{"compound": "TaZrSi4", "space_group": "Cm", "method": "r2SCAN meta-GGA", "density [g/cm³]": 6.159, "mean distance to the nearest neighbour [Å]": 2.603, "lattice constant a [Å]": 9.544, "lattice constant b [Å]": 2.820, "lattice constant c [Å]": 8.529, "β of the conventional cell [°]": 115.4}
{"compound": "trigonal BaRhPO6", "space_group": "No. 149", "method": "HSE06 hybrid DFT", "density [g/cm³]": 5.105, "mean distance to the nearest neighbour [Å]": 1.839, "lattice constant a [Å]": 4.903, "lattice constant c [Å]": 5.738, "mean distance from the P site to its 6 nearest neighbours [Å]": 1.706}
{"compound": "zinc-blende ZnSe", "space_group": "F-43m", "system": "+1% biaxial strain in the (110) plane", "method": "r2SCAN meta-GGA", "density [g/cm³]": 5.208, "mean distance to the nearest neighbour [Å]": 2.459, "shortest distance from Se to its first shell of neighbours [Å]": 2.459, "longest distance from Se to its first shell of neighbours [Å]": 2.468, "strain normal to the (110) plane [%]": -0.725, "lab value": "unstrained ZnSe (cubic, F-43m): density 5.26 g/cm³"}
{"compound": "orthorhombic Ag3Si", "space_group": "No. 25", "method": "DFT (PBEsol)", "density [g/cm³]": 9.035, "mean distance to the nearest neighbour [Å]": 2.770, "lattice constant a [Å]": 2.866, "lattice constant b [Å]": 4.515, "lattice constant c [Å]": 4.996, "mean distance from the Ag site to its 12 nearest neighbours [Å]": 2.841}